Calculated properties

[r²SCAN+rVV10] C8H24Cl4N2Pb in No. 36 (remark: without LO-TO splitting): top zone-centre optical mode = 3420 cm-1
[r²SCAN] BaLa2O4 in Fd-3m, at 600 K: median phonon MFP for thermal transport = 45 nm, κ-weighted median phonon speed = 2.2 km/s, median relaxation time of heat-carrying phonons = 15 ps
[PBEsol + spin-orbit coupling] C5HfZr4 in No. 139: intraband plasma frequency Ωp = 3.0 eV, Fermi velocity vF (rms) = 0.60 ×10⁶ m/s, logarithmic average phonon frequency ω_log = 42 meV, α²F(ω)/ω-weighted RMS phonon energy = 52 meV, electron-phonon coupling constant λ times mean square phonon energy = 420 meV², λ-weighted median phonon energy = 57 meV
[r²SCAN+U] CaGe2NiO6 in No. 15, absolute temperature 600 K: intragrain lattice thermal conductivity along a for a grain size of 100 nm = 2.4 W/m-K, single-grain lattice thermal conductivity κl (b axis, 100 nm grain) = 2.2 W/m-K, intragranular κ_lat along the c axis (grain size 100 nm) = 3.3 W/m-K
[r²SCAN] AgBiPd2 in No. 225: SC gap = 0.13 meV, London penetration depth λL = 42 nm, coherence length = 860 nm, electronic specific heat coefficient γ including electron-phonon enhancement = 5.2 mJ/(K² mol of formula units), sum of the spin-up and spin-down DOS at the Fermi energy = 0.34 per eV per atom, intraband plasma frequency Ωp = 5.9 eV
[r²SCAN + spin-orbit coupling] Ga2Yb in No. 194 (remark: The undoped crystal's own electrons and holes change the coefficient by 10 μV/K or more up to 10²¹ per cm³ at 300 K, up to 10²¹ at 600 K and up to 10²¹ at 900 K, and the second set's often at heavier doping and lower temperature too. Those values, of which some even have their sign reversed, hang on the overlap, and on giving electrons and holes the same relaxation time. r2SCAN can close a real gap): number density of carriers of each sign without doping at 300 K = 1.3e+21 cm⁻³, number density of carriers of each sign without doping at 600 K = 2.1e+21 cm⁻³, number density of carriers of each sign without doping at 900 K = 2.9e+21 cm⁻³
[r²SCAN] AgBiF5 in No. 15: theoretical bandgap = 0.19 eV
[r²SCAN] BaCaN4Ti2 in No. 99: highest linear electro-optical (Pockels) coefficient = 1.21 pm/V, largest product of the cubed refractive index and the Pockels coefficient = 25.0 pm/V, maximum electro-optic figure of merit n³r/ε (ε along the field) = 0.70 pm/V
[HSE06 + spin-orbit coupling] Ba3Zr2S7 in I4/mmm, holes: Seebeck coefficient α for a doping density of 1e+18/cm³ at 600 K = 692 uV/K, Seebeck coefficient α for a doping density of 1e+19/cm³ at 600 K = 494 uV/K, Seebeck coefficient α for a doping density of 1e+20/cm³ at 600 K = 303 uV/K, Seebeck coefficient α for a doping density of 1e+21/cm³ at 600 K = 152 uV/K
[r²SCAN+rVV10] Ba2GdInSe5 in No. 36 (remark: without LO-TO splitting): top zone-centre optical mode = 248 cm-1
[HSE06 + spin-orbit coupling] ZrPdSn in F-43m, holes: Seebeck coefficient α for a doping density of 1e+18/cm³ at 300 K = 555 uV/K, Seebeck coefficient α for a doping density of 1e+19/cm³ at 300 K = 358 uV/K, Seebeck coefficient α for a doping density of 1e+20/cm³ at 300 K = 176 uV/K, Seebeck coefficient α for a doping density of 1e+21/cm³ at 300 K = 56 uV/K
[r²SCAN+rVV10] AsBrHg3Se4 in No. 186: 1D u_rms(Hg) at 0 K = 0.047 Å, 1D u_rms(As) at 0 K = 0.046 Å, 1D u_rms(Se) at 0 K = 0.046 Å, 1D u_rms(Br) at 0 K = 0.056 Å